Simulation summary

formula & space group & functional & magnetization [T] \\
\hline
C$_{19}$H$_{12}$CoN$_{4}$O$_{4}$ & Cc, #9 & r2SCAN+rVV10 & 0.088 \\